PET-OMat-S (machine-learned potential) predicts that rhombohedral Cu3Hg2S5 (R3m, #160) has an elastic stiffness c44 of 11.65 GPa, a νH of 0.402, a longitudinal wave velocity of the polycrystalline aggregate of 3.760 km/s, a polycrystalline transverse sound velocity of 1.524 km/s and an elastic Debye temperature θD of 186.9 K.